{"compound": "Mg1 Se3 Ti1", "space_group": "R-3", "method": "PBEsol+DMFT", "largest lasting moment of a d shell in the paramagnet [μB]": 0.016, "largest instantaneous moment of a d shell [μB]": 1.440}
{"compound": "Al1 Mo1 W2", "space_group": "P42/mmc", "method": "PBEsol+DMFT", "largest lasting moment of a d shell in the paramagnet [μB]": 0.054, "largest instantaneous moment of a d shell [μB]": 1.746, "mass enhancement of the quasiparticles": 1.034}
{"compound": "Ca1 Pt2 Sn1 V1", "space_group": "I-4m2", "method": "PBEsol+DMFT", "largest lasting moment of a d shell in the paramagnet [μB]": 1.449, "largest instantaneous moment of a d shell [μB]": 2.424, "mass enhancement of the quasiparticles": 1.929}
{"compound": "BaPd2Ga", "space_group": "R-3m", "method": "PBEsol+DMFT", "largest lasting moment of a d shell in the paramagnet [μB]": 0.009, "largest instantaneous moment of a d shell [μB]": 0.599, "mass enhancement of the quasiparticles": 1.006}
{"compound": "Hf1 N1 V2", "space_group": "P4/nmm", "method": "PBEsol+DMFT", "largest lasting moment of a d shell in the paramagnet [μB]": 0.436, "largest instantaneous moment of a d shell [μB]": 1.929, "mass enhancement of the quasiparticles": 1.346}
{"compound": "VIr5", "space_group": "Cmmm", "method": "PBEsol+DMFT", "largest lasting moment of a d shell in the paramagnet [μB]": 0.093, "largest instantaneous moment of a d shell [μB]": 1.801, "mass enhancement of the quasiparticles": 1.035}
{"compound": "Cr1 F6 Y1", "space_group": "R-3", "method": "PBEsol+DMFT", "largest lasting moment of a d shell in the paramagnet [μB]": 2.931, "largest instantaneous moment of a d shell [μB]": 3.014}
{"compound": "O5 S1 Ti3", "space_group": "P31m", "method": "PBEsol+DMFT", "largest lasting moment of a d shell in the paramagnet [μB]": 0.000, "largest instantaneous moment of a d shell [μB]": 1.214}
{"compound": "Cu1 Hf1 Mn1 Rh1", "space_group": "F-43m", "system": "constrained to the HfMnIrRh lattice", "method": "PBEsol+DMFT", "largest lasting moment of a d shell in the paramagnet [μB]": 3.765, "largest instantaneous moment of a d shell [μB]": 3.879}
{"compound": "V3Mo3Au2", "space_group": "R32", "method": "PBEsol+DMFT", "largest lasting moment of a d shell in the paramagnet [μB]": 0.542, "largest instantaneous moment of a d shell [μB]": 1.952, "mass enhancement of the quasiparticles": 1.456}
{"compound": "Ba1 Ga2 Ni3", "space_group": "P6/mmm", "method": "PBEsol+DMFT", "largest lasting moment of a d shell in the paramagnet [μB]": 0.050, "largest instantaneous moment of a d shell [μB]": 0.950, "mass enhancement of the quasiparticles": 1.223}
{"compound": "Nb2CSe2", "space_group": "R-3m", "method": "PBEsol+DMFT", "largest lasting moment of a d shell in the paramagnet [μB]": 0.000, "largest instantaneous moment of a d shell [μB]": 1.670, "mass enhancement of the quasiparticles": 1.054}
{"compound": "Fe2 Mo1 Rh1", "space_group": "I4/mmm", "method": "PBEsol+DMFT", "largest lasting moment of a d shell in the paramagnet [μB]": 0.685, "largest instantaneous moment of a d shell [μB]": 1.971, "mass enhancement of the quasiparticles": 1.731}
{"compound": "Fe1 Pt4 Rh1", "space_group": "Amm2", "method": "PBEsol+DMFT", "largest lasting moment of a d shell in the paramagnet [μB]": 2.874, "largest instantaneous moment of a d shell [μB]": 3.030}
{"compound": "ruthenium(IV) oxide", "space_group": "P42/mnm", "method": "PBEsol+DMFT", "largest lasting moment of a d shell in the paramagnet [μB]": 0.670, "largest instantaneous moment of a d shell [μB]": 1.669, "mass enhancement of the quasiparticles": 1.701}
{"compound": "delta-molybdenum mononitride", "space_group": "P63mc", "method": "PBEsol+DMFT", "largest lasting moment of a d shell in the paramagnet [μB]": 0.108, "largest instantaneous moment of a d shell [μB]": 1.651, "mass enhancement of the quasiparticles": 1.114}
{"compound": "iron orthoniobate", "space_group": "Cmmm", "method": "PBEsol+DMFT", "remark": "not the ground state", "largest lasting moment of a d shell in the paramagnet [μB]": 4.674, "largest instantaneous moment of a d shell [μB]": 4.708}
{"compound": "Co1 Mn1 Zn4", "space_group": "P4/mmm", "system": "-3% axial strain along [100] at fixed cross-section", "method": "PBEsol+DMFT", "largest lasting moment of a d shell in the paramagnet [μB]": 2.654, "largest instantaneous moment of a d shell [μB]": 3.005}
{"compound": "NbO", "space_group": "P4/nmm", "system": "on the lattice of VO", "method": "PBEsol+DMFT", "largest lasting moment of a d shell in the paramagnet [μB]": 0.053, "largest instantaneous moment of a d shell [μB]": 1.518, "mass enhancement of the quasiparticles": 1.083}
{"compound": "Ag1 Mg2 Ni1", "space_group": "Fm-3m", "method": "PBEsol+DMFT", "largest lasting moment of a d shell in the paramagnet [μB]": 0.067, "largest instantaneous moment of a d shell [μB]": 0.856, "mass enhancement of the quasiparticles": 1.170}
{"compound": "Ag1 Co1 Ga1 Zn1", "space_group": "F-43m", "system": "constrained to the IrCoZnGa lattice", "method": "PBEsol+DMFT", "largest lasting moment of a d shell in the paramagnet [μB]": 0.372, "largest instantaneous moment of a d shell [μB]": 1.360, "mass enhancement of the quasiparticles": 1.572}
{"compound": "Pt1 Ti1 Y1", "space_group": "P4/nmm", "method": "PBEsol+DMFT", "largest lasting moment of a d shell in the paramagnet [μB]": 0.145, "largest instantaneous moment of a d shell [μB]": 1.618, "mass enhancement of the quasiparticles": 1.075}
{"compound": "Co6 Sc4 Ti1 V1", "space_group": "C2/m", "method": "PBEsol+DMFT", "largest lasting moment of a d shell in the paramagnet [μB]": 0.507, "largest instantaneous moment of a d shell [μB]": 1.964, "mass enhancement of the quasiparticles": 1.725}
{"compound": "C3 Ti2 W2", "space_group": "I4/mmm", "method": "PBEsol+DMFT", "largest lasting moment of a d shell in the paramagnet [μB]": 0.127, "largest instantaneous moment of a d shell [μB]": 1.568, "mass enhancement of the quasiparticles": 1.097}